DFT results

DFT-PBEsol gives Pd8SbP2 (C2/m, no. 12) (remark: without LO-TO splitting) a highest zone-center phonon of 363 cm⁻¹.
MACE-MPA-0 (machine-learned potential) predicts that Cs2PbBrI3 (Immm, no. 71) (remark: without LO-TO splitting) has a highest zone-center phonon of 88 cm⁻¹.
SevenNet-0 (machine-learned potential) gives Hf6Fe5Ni (Immm, no. 71) (remark: doubtful: it relaxed to a cell whose proportions differ from the given one's by over 8%; without LO-TO splitting) a highest zone-center phonon of 209 cm⁻¹.
PET-MAD-S 1.6 (machine-learned potential) gives FrCdI3 (C2/m, no. 12) (remark: without LO-TO splitting) a highest zone-center phonon of 169 cm⁻¹.
DFT-PBEsol gives Cs2MnBr6 (Fm-3m) (remark: without LO-TO splitting) a highest zone-center phonon of 262 cm⁻¹.
rVV10 predicts that SbSeO (C2, no. 5) (remark: without LO-TO splitting) has a highest zone-center phonon of 505 cm⁻¹.
DFT-PBEsol predicts that LaAlGe2 (Cmcm, no. 63) (remark: without LO-TO splitting) has a highest zone-center phonon of 327 cm⁻¹.
DFT-PBEsol predicts that LaYAu4 (P4/mmm, no. 123) (remark: without LO-TO splitting) has a highest zone-center phonon of 176 cm⁻¹.
EAM (force field) gives Fe4Pt5Ni4 (I4/m, no. 87) (remark: without LO-TO splitting) a highest zone-center phonon of 273 cm⁻¹.
DFT-PBEsol gives Hg4ZnS5 (I-4m2, no. 119) (remark: without LO-TO splitting) a highest zone-center phonon of 283 cm⁻¹.
PET-OMat-S (machine-learned potential) predicts that YNi2Al2 (I4/mmm, no. 139) (remark: without LO-TO splitting) has a highest zone-center phonon of 335 cm⁻¹.
DFT-PBEsol gives TaW4Mo (P21/m) (remark: without LO-TO splitting) a highest zone-center phonon of 253 cm⁻¹.